Calculated properties

RPA@r2SCAN gives SrO2 (space group Immm) a total-energy difference E − E_C2/c of 8.28 meV atom⁻¹.